{"compound": "gas-phase protolysis WH2Cp2 + CH3C(O)OH → WH2(CH3C(O)O)Cp + CpH", "method": "ωB97X-D3(BJ)", "R_W–C (reacting bond in reactant 1) [Å]": 2.22, "W-C Mayer BO (reacting bond, reactant 1)": 2.46, "q(W) (Hirshfeld, reactant 1) [e]": 0.17, "d(H–O) of the reacting bond in the second reactant [Å]": 0.97, "H–O Mayer bond order in the second reactant (reacting bond)": 0.95}
{"compound": "prereaction complex for the ligand exchange W(CH3)6(g) + AlCl3(g) → W(CH3)5Cl(g) + Al(CH3)Cl2(g)", "system": "singlet spin state", "method": "ωB97X-D3(BJ)", "W–C distance (bond broken in the reaction) [Å]": 2.23, "W-C Mayer bond order (bond broken by the reaction)": 0.87, "Al–Cl distance (bond broken in the reaction) [Å]": 2.11, "Al-Cl Mayer bond order (bond broken by the reaction)": 1.15, "W–Cl separation for the bond created by the reaction [Å]": 5.11, "bond order (Mayer) of the W–Cl bond formed on going from reactants to products": 0.00}